Simulation summary

| compound | symmetry | case | functional | energy of defect formation with the Fermi level at the gap centre [eV] |
|---|---|---|---|---|
| HfGe₂O₆ | C2/c, no. 15 | Cl substitutional on O (Cl_O), Wyckoff site 8f, x = 0.13, y = 0.49, z = 0.95, optimal growth conditions for forming this defect | r²SCAN with HSE06 band edges | 0.59 |